DFT results

formula	symmetry	case	method	mean atomic volume [Å3/atom]
ordered Sn0.5Ge0.5	#164	biaxial ε_∥ = -0.8%, (0001) plane	PBEsol	28.4